cubic TaNiSi [F-43m, #216], neutral nickel-on-tantalum antisite defect (Ni_Ta), 24-atom cell by DFT (PBE) → density of electronic states g(E) within roughly 0.4 eV on either side of the Fermi level 0.515 states/eV per atom
monoclinic HfTiSi4 [Pm, #6] by DFT-LDA → density of electronic states g(E) within roughly 0.4 eV on either side of the Fermi level 0.272 states/eV per atom
cubic ZnPb3 [Pm-3m, #221] by DFT (PBE) (remark: doubtful) → density of electronic states g(E) within roughly 0.4 eV on either side of the Fermi level 0.525 states/eV per atom
tetragonal Si2GeC [P-4m2, #115], neutral carbon-site vacancy (V_C), 32-atom cell by DFT (PBE) → density of electronic states g(E) within roughly 0.4 eV on either side of the Fermi level 0.271 states/eV per atom
cubic VGe3 [Pm-3n, #223], silicon atom occupying a germanium lattice site (Si_Ge), 16.7% Si by DFT (PBEsol) → density of electronic states g(E) within roughly 0.4 eV on either side of the Fermi level 0.642 states/eV per atom, degree of spin polarisation around E_F -24.33 %, cell spin magnetic moment 2.972 μ_B, highest spin moment of any atom 1.254 μ_B
Sc6CdIn [P-6m2], W substituting for Sc (site 2 of 2), 1 in 18 by DFT (PBE) (remark: doubtful: the average over energy may be far from the value at the Fermi level itself, and can even change the other way) → density of electronic states g(E) within roughly 0.4 eV on either side of the Fermi level 1.211 states/eV per atom
trigonal Pb3C2Ge [P3m1, #156] by DFT (PBEsol) → density of electronic states g(E) within roughly 0.4 eV on either side of the Fermi level 0.247 states/eV per atom
cubic ThNi2 [Fd-3m, #227] by DFT-LDA → density of electronic states g(E) within roughly 0.4 eV on either side of the Fermi level 1.026 states/eV per atom
NbWSe4 [P-6m2], Cl substituting for Se (next to 3 Nb), 1 in 16 by r2SCAN meta-GGA → density of electronic states g(E) within roughly 0.4 eV on either side of the Fermi level 0.290 states/eV per atom
rock-salt NbC [Fm-3m], Ta substituting for Nb, 1 in 16 by BLYP → density of electronic states g(E) within roughly 0.4 eV on either side of the Fermi level 0.377 states/eV per atom
orthorhombic Pt10In2AsP [Pmmm, #47] by DFT-LDA → density of electronic states g(E) within roughly 0.4 eV on either side of the Fermi level 0.225 states/eV per atom
Hf4CN3 [I4/mmm], B substituting for N (site 2 of 2), 16.7% B by PBEsol+SOC → density of electronic states g(E) within roughly 0.4 eV on either side of the Fermi level 0.235 states/eV per atom
trigonal SnGe2 [P3m1, #156], phosphorus atom occupying a germanium lattice site (P_Ge) (next to 3 Ge and 1 Sn), 1 in 16 by DFT (PBEsol) → density of electronic states g(E) within roughly 0.4 eV on either side of the Fermi level 0.148 states/eV per atom
monoclinic TiNbMoSi6 [P2, #3], neutral titanium-on-niobium antisite defect (Ti_Nb), 36-atom cell by DFT (PBEsol) → density of electronic states g(E) within roughly 0.4 eV on either side of the Fermi level 0.325 states/eV per atom
trigonal TiMoSe2Te2 [P3m1, #156], neutral selenium-on-molybdenum antisite defect (Se_Mo), 24-atom cell by r²SCAN+rVV10 → density of electronic states g(E) within roughly 0.4 eV on either side of the Fermi level 0.520 states/eV per atom
Cu2SSe [P3m1], Sb substituting for Se (site 2 of 3), 16.7% Sb by DFT-LDA → density of electronic states g(E) within roughly 0.4 eV on either side of the Fermi level 0.326 states/eV per atom